r2SCAN gives MnSrTeO6 in P312 a largest atomic moment of 2.50 μB, a magnetisation of 0.00 T and a lead of parallel spins over the best other order of -3 meV per magnetic atom. r2SCAN+rVV10 predicts that chalcopyrite ZnGeP2 in I-42d has a mean surface energy of the equilibrium shape of 1.09 J/m², a share of the equilibrium shape on its main form of face of 34 %, a flatness of the equilibrium shape of 1, an elongation of the equilibrium shape of 1.02, a sphericity of the equilibrium shape of 0.96 and a formation energy of a 5 nm particle of -0.108 eV per atom. r2SCAN predicts that the (01-13) surface of sodium lanthanum sulfide (NaLa2S3) in P-3m1 has a work function of 2.43 eV. RPBE predicts that the (01-1) surface of Ni7RhAs7Se8S in P1 (slab: large) has an adsorption energy of H by RPBE of 0.22 eV, an adsorption energy of S by RPBE of 0.20 eV and an adsorption energy of H less that of S by RPBE of 0.02 eV. r2SCAN predicts that intermetallic Mn4NiBi4 in P-1 (remark: the magnetic order is undecided) has a largest atomic moment of 3.94 μB, a magnetisation of 0.00 T, a size of the spin polarisation at Fermi level of 0.00 % and a lead of parallel spins over the best other order of -1 meV per magnetic atom. r2SCAN+U gives lithium bismuth tungsten oxide (Li4Bi2WO10) in Pc a theoretical least direct gap of 1.77 eV. r2SCAN gives barium yttrium oxide (Ba3Y2O6) in R-3c a volume of 17.9 Å³/atom. DD-r2SCANH with spin-orbit coupling predicts that sodium magnesium tantalum oxide (Na3Mg2TaO6) in C2/m has a theoretical band gap of 7.70 eV. r2SCAN gives the (01-12) surface of calcium zirconium antimonide (CaZrSb2) in P-3m1 a work function of 3.86 eV. r2SCAN+rVV10 predicts that calcium metavanadate in I4/mmm has a density of 3.61 g/cm³, an energy above competing phases of 132 meV/atom and a cohesive energy of 5.96 eV/atom. r2SCAN+rVV10 gives BaIrO5 in P-1 a shear modulus of 32 GPa and a Young's modulus of 83 GPa. r2SCAN+D4 gives antimony selenobromide(0 0 1) surface in Pnma a surface energy of 0.23 J/m2. r2SCAN gives a neutral O monovacancy (V_O) in thorium titanium oxide (ThTiO4) in I41/a (O-rich growth conditions) a formation energy of 6.47 eV. r2SCAN+rVV10 gives ordered Hf0.25Ti0.75O2(0 1 -1) surface in P-1 a surface energy of 1.11 J/m2. r2SCAN predicts that tantalum(3 1 0) surface in Im-3m has a work function of 3.84 eV. In the lab, Ta (Im-3m) shows a work function of 4.13 eV (average value). HSE06 predicts that NbSbS4 in Cmm2 has a theoretical band gap of 0.85 eV.